r2SCAN gives Nb (niobium metal) (space group Im$\bar{3}$m, No. 229) (sheared along [11$\bar{1}$] on (112), cell otherwise free to relax) (remark: the structure may change to another form before the highest stress) a separation of the neighboring niobium atoms pulled apart most when sheared to 4.4% strain of 2.950 Å, a separation of the neighboring niobium atoms pulled apart most when sheared to 5.2% strain of 2.965 Å, a separation of the neighboring niobium atoms pulled apart most when sheared to 6.1% strain of 2.980 Å, a separation of the neighboring niobium atoms pulled apart most when sheared to 7% strain of 3.001 Å, a separation of the neighboring niobium atoms pulled apart most when sheared to 7.9% strain of 3.008 Å and a separation of the neighboring niobium atoms pulled apart most when sheared to 8.3% strain of 3.015 Å.